Simulation summary

## Mn2Bi2Sr3O9 in Fmm2
r²SCAN results
V/N: 14 Å^3/atom

## BaLaMn2O6 in R32
r²SCAN results
enthalpy of formation: -2.8 eV atom⁻¹